DFT results

Within PBE0, WOCl4 (tungsten tetrachloride oxide) [I4] (remark: the highest polar mode's) is found to have a long-wavelength transverse optical (TO) phonon frequency of 897 1/cm.
indium(II) telluride-II was studied in PBEsol, harmonic, on the crystal relaxed again in that, where its long-wavelength transverse optical (TO) phonon frequency equals 89.2 1/cm.
Within HSEsol, K2CrO4 (dipotassium chromate) [Pnma] (remark: the highest polar mode's) is found to have a long-wavelength transverse optical (TO) phonon frequency of 1013 1/cm.
α-CsCl [Pm-3m] was studied in HSEsol, where its long-wavelength transverse optical (TO) phonon frequency equals 94.7 1/cm. In the lab, it shows a zone-centre TO phonon of 99 cm⁻¹ (infrared reflectivity oscillator fit).
rock-salt PbSe [Fm-3m] was studied in BEEF-vdW (remark: too near zero to be told from an imaginary frequency), where its long-wavelength transverse optical (TO) phonon frequency equals 15.1 1/cm. In experiments on it, the zone-centre TO phonon is 44 cm⁻¹ (NaCl type, 77 K).
Within revTPSS, CaO (burnt lime) is found to have a long-wavelength transverse optical (TO) phonon frequency of 277 1/cm. In experiments on it, the zone-centre TO phonon is 295 cm⁻¹.
rocksalt ytterbium(II) sulfide was studied in MS2, where its long-wavelength transverse optical (TO) phonon frequency equals 242 1/cm. In experiments on YbS (Fm-3m), the zone-centre TO phonon is 199 cm⁻¹ (IR).
monoclinic bismuth manganese trioxide [C2/c] was studied in r2SCAN+U (remark: the highest polar mode's), where its long-wavelength transverse optical (TO) phonon frequency equals 588 1/cm.
Within vdW-DF3-opt2, zinc-blende CdTe [F-43m] is found to have a long-wavelength transverse optical (TO) phonon frequency of 138 1/cm. When it is measured, the zone-centre TO phonon is 140 cm⁻¹ (single crystal, 293 K, polished on pitch, infrared reflectivity).
rocksalt cobaltous oxide was studied in HSE06, where its long-wavelength transverse optical (TO) phonon frequency equals 345 1/cm. Experimentally, it has a zone-centre TO phonon of 349 cm⁻¹ (infrared).
chalcopyrite cadmium silicon diphosphide was studied in RPBE (remark: the highest polar mode's), where its long-wavelength transverse optical (TO) phonon frequency equals 448 1/cm.
Within B3LYP, rock-salt TiN [Fm-3m] is found to have a long-wavelength transverse optical (TO) phonon frequency of 509 1/cm.
Within optB86b-vdW, InSb (indium monoantimonide) is found to have a long-wavelength transverse optical (TO) phonon frequency of 170 1/cm. Experiment gives it a zone-centre TO phonon of 180 cm⁻¹ (single crystal, 298 K, p-type, Raman backscattering).
C [Fd-3m] was studied in optB86b-vdW, where its long-wavelength transverse optical (TO) phonon frequency equals 1295 1/cm and its ν_LO(Γ) equals 1295 1/cm. As measured, it has a zone-centre TO phonon of 1330 cm⁻¹ (diamond, table mostly at 300 K) and a zone-centre LO phonon of 1332 cm⁻¹ (diamond).
fluorite CdF2 [Fm-3m] was studied in B3LYP, where its long-wavelength transverse optical (TO) phonon frequency equals 197 1/cm. When it is measured, the zone-centre TO phonon is 202 cm⁻¹ (fluorite, infrared-active F1u mode).
oldhamite (calcium monosulfide) was studied in BEEF-vdW, where its long-wavelength transverse optical (TO) phonon frequency equals 206 1/cm. In experiments on CaS (Fm-3m), the zone-centre TO phonon is 229 cm⁻¹.
rocksalt barium monoselenide [Fm-3m] was studied in optB86b-vdW, where its long-wavelength transverse optical (TO) phonon frequency equals 109 1/cm. When it is measured, the zone-centre TO phonon is 100 cm⁻¹.
Within LDA, tetragonal lithium yttrium tetrafluoride (remark: the highest polar mode's) is found to have a long-wavelength transverse optical (TO) phonon frequency of 478 1/cm.
Within HSE06, wurtzite beryllium monoxide [P6_3mc] (remark: the highest polar mode's) is found to have a long-wavelength transverse optical (TO) phonon frequency of 742 1/cm. In experiments on it, the zone-centre TO phonon is 725 cm⁻¹ (wurtzite, single crystal, E1).
spinel zinc gallium oxide was studied in HSEsol (remark: the highest polar mode's), where its long-wavelength transverse optical (TO) phonon frequency equals 574 1/cm.
Within HSEsol, chalcopyrite-type zinc tin diphosphide (remark: the highest polar mode's) is found to have a long-wavelength transverse optical (TO) phonon frequency of 369 1/cm.
Na2Ti3O7 (disodium trititanate) [P2_1/m] was studied in HSEsol (remark: the highest polar mode's), where its long-wavelength transverse optical (TO) phonon frequency equals 947 1/cm.
Within LAK, cubic nickelous oxide is found to have a long-wavelength transverse optical (TO) phonon frequency of 366 1/cm. Experimentally, it has a zone-centre TO phonon of 390 cm⁻¹ (rock-salt, far-IR reflectance).
Within vdW-DF-cx, perovskite potassium trifluoromagnesate [Pm-3m] (remark: the highest polar mode's) is found to have a long-wavelength transverse optical (TO) phonon frequency of 454 1/cm.